DFT results

the surface reaction *HCl → *Cl + *H on the Ir(111) surface already carrying 7.8 chlorine atoms per nm² (A = 1.03 nm²) was studied in harmonic transition-state theory on RPBE//rev-vdW-DF2 (remark: the search may have missed a lower arrangement of the layer), where its 200 °C forward rate constant, log10(k/s⁻¹) equals -0.1, its 300 °C forward rate constant, log10(k/s⁻¹) equals 2.0, its 400 °C forward rate constant, log10(k/s⁻¹) equals 3.4, its 300 °C reverse rate constant per site at unit coverages, log10(k/s⁻¹) equals 8.6 and its log10 γ (reaction probability per gas-phase collision with the surface, no blocking by the layer, 300 °C) equals -13.1.
the reaction Ru(acac)* + H* → Ru* + Hacac* on Al/Ru-terminated RuAl(110) (Hacac: acetylacetone (enol), acac: acetylacetonate) was studied in harmonic transition-state theory on optB88-vdW//rev-vdW-DF2 (remark: the same calculation in rev-vdW-DF2 missed its lab check on barriers; the saddle is only one stage's, and another may be higher; a much lower path may exist; DFT didn't follow the whole path), where its common logarithm of the rate constant of the forward reaction in s⁻¹ per site, at 200 °C and unit coverages equals -8.3, its common logarithm of the rate constant of the forward reaction in s⁻¹ per site, at 300 °C and unit coverages equals -4.6, its common logarithm of the rate constant of the forward reaction in s⁻¹ per site, at 400 °C and unit coverages equals -2.0 and its 300 °C reverse rate constant per site at unit coverages, log10(k/s⁻¹) equals 3.6.
Within harmonic transition-state theory on r2SCAN+rVV10//rev-vdW-DF2, the reaction cyclo[CCH(O)CH2CH2CHCHCH2CH2]* + O* → cyclo[CCH(O)CH2CH2CCHCH2CH2]* + OH* on Rh(100) (remark: the same calculation in rev-vdW-DF2 missed its lab check on barriers) is found to have a common logarithm of the rate constant of the forward reaction in s⁻¹ per site, at 200 °C and unit coverages of 1.6, a common logarithm of the rate constant of the forward reaction in s⁻¹ per site, at 300 °C and unit coverages of 3.6, a common logarithm of the rate constant of the forward reaction in s⁻¹ per site, at 400 °C and unit coverages of 5.0 and a 300 °C reverse rate constant per site at unit coverages, log10(k/s⁻¹) of 0.8.
Within harmonic transition-state theory on optB88-vdW//rev-vdW-DF2, the reaction Ni(CH2CHCH2)(Cp)* → Ni(cyclo[CCHCHCHCH])(CH2CHCH2)* + H* on Al/Ni-terminated NiAl(110) precovered with 2.1 CH3CH(CH2)CH3 per nm² (A = 0.94 nm²) (remark: the same calculation in rev-vdW-DF2 missed its lab check on clean surfaces' barriers; may be too fast, as any rise to the separated fragments isn't counted) is found to have a 200 °C forward rate constant, log10(k/s⁻¹) of 2.2, a 300 °C forward rate constant, log10(k/s⁻¹) of 4.0, a 400 °C forward rate constant, log10(k/s⁻¹) of 5.3 and a log10 γ (reaction probability per gas-phase collision with the surface, no blocking by the layer, 300 °C) of -5.7.